Compound; Space group; System; measured; Functional; Remark; E_f [eV/atom]
LiO2Cl; Cmcm; -; -; PBEsol; -; -0.8
Ba3SrFe2O9; P-3m1; -; -; PBEsol; -; -2.2
GaIn2P2As; Cm; -; -; HSE06; -; -0.4
ZrTi2N (zirconium titanium nitride); Cmmm; -; -; r2SCAN; -; -1.1
Hf4TiTa intermetallic; Amm2; -; -; LDA; doubtful: it includes the strain energy of another functional's geometry; 0.2
Ag2BaSiS3Se; P2_1; -; -; PBEsol; -; -0.9
GaAlS2 (gallium aluminum sulfide); I4/mcm; -; -; LDA; -; -0.8
CaMgAu2Si2 (calcium magnesium gold silicide); P-3m1; -; -; PET-OMat-S (machine-learned potential); -; -0.5
Be3SnS3Se; Pmm2; -; -; PBEsol; -; -0.7
TaNbInGe (tantalum niobium indium germanide); P-3m1; -; -; PBEsol; -; 0.1
CaInSeS; R3m; -; -; SevenNet-0 (machine-learned potential); -; -1.2
Li8Ag intermetallic; I4/mmm; -; -; PBEsol; -; -0.1
GaSb2Se; C2/m; starting from the P-1 structure; -; r2SCAN; doubtful: it relaxed to a cell whose proportions differ from the given one's by over 8%; -0.3
Y3Au2Cd3; P-62m; -; -; LDA; doubtful: it includes the strain energy of another functional's geometry; -0.6
GeS2 (germanium disulfide); P4_12_12; -; GeS2 (phase not stated): formation enthalpy = -125.4 kJ/mol (298 K); r2SCAN; -; -0.4
Fe4NiGa2 intermetallic; R-3m; -; -; PET-OMat-S (machine-learned potential); -; -0.2
Na2YScTe4 (sodium yttrium scandium telluride); P2/m; -; -; HSE06; -; -1.5
Si5Se6; C2/m; -; -; PBEsol; -; -0.1
PdAgSn6 intermetallic; P-1; -; -; PET-OMat-S (machine-learned potential); -; -0.1
W2Re2Se5Te3; P3m1; -; -; MACE-MPA-0 (machine-learned potential); doubtful: it includes the strain energy of another functional's geometry; -0.2
BaPbSn2O6 (barium lead tin oxide); Pmm2; -; -; LDA; doubtful: it includes the strain energy of another functional's geometry; -2.1
ZrO2 (zirconia); P3_121; -; ZrO2 (phase not stated): formation enthalpy = -1101.3 kJ/mol, or -3.8047 eV/atom (298 K); LDA; doubtful: it includes the strain energy of another functional's geometry; -3.4
Sc4SnBiTe2 (scandium tin bismuth telluride); P2/m; -; -; LDA; doubtful: it includes the strain energy of another functional's geometry; -1.0
Pb4SSe2Te; P-4m2; -; -; PBEsol; -; -0.2